Computed values

Cu2HfTe2Se in C2/m, #12 by r²SCAN => V/N 24.2 A^3/atom